Task: estimate the r²SCAN-D4//ωB97X-D3(BJ) result for the gas-phase dissociative ionization e⁻ + Mo(cod)(CO)2 → Mo(CO)2⁺ + cod + 2 e⁻ (cod: 1,5-cyclooctadiene) (remark: not checked against measurements).
Answer: thermochemical threshold energy at 0 K 10.29 eV

Task: estimate the PBE0-D3(BJ)//ωB97X-D3(BJ) result for the gas-phase ion-pair formation e⁻ + TiCl2I → TiClI⁺ + Cl⁻ + e⁻ (remark: not checked against measurements).
Answer: thermochemical threshold energy at 0 K 8.81 eV

Task: estimate the PBE0-D3(BJ)//ωB97X-D3(BJ) result for the gas-phase dissociative electron attachment e⁻ + TiMeCl3 → TiMeCl2⁻ + Cl (remark: not checked against measurements).
Answer: thermochemical threshold energy at 0 K 2.64 eV

Q: What does B2GP-PLYP-D3(BJ)//ωB97X-D3(BJ) give for dissociative electron attachment to gas-phase Pd(PF₃) giving PF₃⁻ and Pd (remark: not checked against measurements)?
A: The thermochemical threshold energy at 0 K is 2.45 eV.

Task: estimate the r²SCAN-D4//ωB97X-D3(BJ) result for the gas-phase dissociative ionization e⁻ + GaMe(nBu) → GaMe + nBu⁺ (rearranged) + 2 e⁻ (remark: not checked against measurements).
Answer: thermochemical threshold energy at 0 K 8.35 eV

Q: What does ωB97M-V//ωB97X-D3(BJ) give for the gas-phase DI process e⁻ + InCl₃(PH₃) → 2e⁻ + InCl₃⁺ + PH₃ (remark: not checked against measurements)?
A: The thermochemical threshold energy at 0 K is 11.68 eV.

Q: What does PBE0-D3(BJ)//ωB97X-D3(BJ) give for the gas-phase dissociative ionization e⁻ + ZrCl3(OtBu) → ZrCl3⁺ + OtBu + 2 e⁻ (remark: not checked against measurements)?
A: The thermochemical threshold energy at 0 K is 12.83 eV.

Task: estimate the r²SCAN-D4//ωB97X-D3(BJ) result for gas-phase negative ion formation via e⁻ + CH₃CF₃ → CH₃CF₂⁻ + F (parent molecule: 1,1,1-trifluoroethane) (remark: not checked against measurements).
Answer: thermochemical threshold energy at 0 K 4.79 eV